Task: estimate the PET-OMat-S (machine-learned potential) result for the Fe-Co-In-Sn compound Fe₈Co₂InSn (I4/mmm) (remark: without LO-TO splitting).
Answer: highest phonon wavenumber at q = 0 (without LO–TO splitting) 276 cm⁻¹

Q: What does DFT-PBEsol give for AgFeSe2 (I-42d) (on the lattice of AgFeS2) (remark: without LO-TO splitting)?
A: The highest phonon wavenumber at q = 0 (without LO–TO splitting) is 361 cm⁻¹.